Simulation summary

- WAs (P63mc, #186): r2SCAN cell volume per atom 17.4 Å³/atom
- Sr3GeS (P3m1, #156), under biaxial strain of +2% in the (0001) plane: SevenNet-l3i5 (machine-learned potential) cell volume per atom 35.1 Å³/atom
- HfWN2 (P-6m2), +3% uniaxial strain along [1-100]: PET-OMat-S (machine-learned potential) cell volume per atom 11.3 Å³/atom
- SrFePbBi (I4/mmm, #139): PBEsol (remark: not the ground state) cell volume per atom 27.1 Å³/atom